Calculated properties

Task: estimate the r2SCAN result for the point defect Sn<sub>Al</sub> in Ca-Au-Al compound CaAuAl (space group P4/nmm, tetragonal) (sublattice concentration 1/8).
Answer: lattice constant a 4.347 Å, lattice constant c 7.132 Å, mean distance from the doped site to its 4 nearest neighbours 2.749 Å and change in volume per atom 1.670 %